r²SCAN+rVV10 predicts that GdS2H2Cl (P2_1/m) has an effective density of valence states at 300 K of 2.4e+19 per cm³, a distance to the next valence band of its spin of 0.32 eV and a distance to the valence top of the other spin of 0.01 eV.

r²SCAN+U gives SnUNa2Cl8 (P2/m) an effective density of valence states at 300 K of 8.7e+19 per cm³, a distance to the next valence band of its spin of 0.68 eV and a distance to the valence top of the other spin of 0.04 eV.

r²SCAN+U predicts that CoW3P6O24 (R3) has an effective density of valence states at 300 K of 2.4e+20 per cm³, a distance to the next valence band of its spin of 0.01 eV and a distance to the valence top of the other spin of 0.92 eV.

r²SCAN gives HfIn2F11 (Ibam) an effective density of valence states at 300 K of 3.4e+20 per cm³, a distance to the next valence band of its spin of 0.00 eV and a distance to the valence top of the other spin of 0.04 eV.

r²SCAN+rVV10 gives C14H12CuN6O2S2 (P-1) an effective density of valence states at 300 K of 8.7e+20 per cm³, a distance to the next valence band of its spin of 0.43 eV and a distance to the valence top of the other spin of 0.20 eV.

r²SCAN+U+rVV10 predicts that VMgRbBr6 (C2) has an effective density of valence states at 300 K of 7.3e+20 per cm³, a distance to the next valence band of its spin of 0.01 eV and a distance to the valence top of the other spin of 0.46 eV.

r²SCAN predicts that U6Pd4Cs2S17 (P4/mnc) has an effective density of valence states at 300 K of 5.4e+19 per cm³, a distance to the next valence band of its spin of 0.00 eV and a distance to the valence top of the other spin of 0.85 eV.

r²SCAN+U gives MnFe2Sb2P6O24 (R-3) an effective density of valence states at 300 K of 4.3e+20 per cm³, a distance to the next valence band of its spin of 0.00 eV and a distance to the valence top of the other spin of 0.24 eV.

r²SCAN+rVV10 predicts that CsLiNpSe3 (Cmcm) has an effective density of valence states at 300 K of 1.5e+20 per cm³, a distance to the next valence band of its spin of 0.00 eV and a distance to the valence top of the other spin of 0.44 eV.

r²SCAN gives Eu3GdP4O16 (Cm) an effective density of valence states at 300 K of 7.6e+20 per cm³, a distance to the next valence band of its spin of 0.01 eV and a distance to the valence top of the other spin of 0.21 eV.

r²SCAN+U predicts that CsMgTiF6 (Imma) has an effective density of valence states at 300 K of 2.4e+21 per cm³ and a distance to the next valence band of its spin of 0.00 eV.

r²SCAN+rVV10 predicts that C4H16Cl4CuN2O2 (C2/c) has an effective density of valence states at 300 K of 2.8e+20 per cm³, a distance to the next valence band of its spin of 0.00 eV and a distance to the valence top of the other spin of 0.08 eV.